MoWS4 (molybdenum tungsten sulfide), freestanding sheet
functional: DFT (PBE)
average nearest-neighbor distance: 2.414 Å
thickness between the outermost atoms: 3.133 Å
lattice parameter a: 3.186 Å
lattice constant b: 5.519 Å
average distance from the W site to its 6 nearest neighbors: 2.415 Å

NaLiMn4S8 [F-43m], +1% biaxial strain in the (110) plane, other dimensions held
functional: PET-OMat-S (machine-learned potential)
strain energy: 0.803 meV per atom
half-trace of the in-plane stress tensor (compression negative): 0.728 GPa

orthorhombic MgZn2Se3 (magnesium zinc selenide) [#44]
functional: DFT (LDA)
static k value: 9.0

Ca4AlBi [P4mm]
functional: PET-MAD-S 1.6 (machine-learned potential)
volume: 33.1 Å³ per atom

SnSi7 [Pmm2], at 2 GPa
functional: DFT (r2SCAN)
computed energy gap: 0.38 eV

trigonal Au-Cu-Sn compound Au3CuSn4 [#164]
functional: DFT (PBEsol)
density of electronic states g(E) within roughly 0.2 eV on either side of the Fermi level: 0.334 states/eV per atom

akimotoite (MgSiO3) [R-3], -3% biaxial strain in the (0001) plane, other dimensions held
functional: DFT (PBE)
strain energy: 30.88 meV per atom
half-trace of the in-plane stress tensor (compression negative): -18.83 GPa

monoclinic Y2ScBN4 [#8]
functional: DFT (PBEsol)
ρ: 3.891 g/cc
average nearest-neighbor distance: 1.794 Å
lattice parameter a: 11.32 Å
lattice constant b: 3.822 Å
lattice constant c: 6.721 Å
angle between the a and c axes of the conventional cell: 121.8 degrees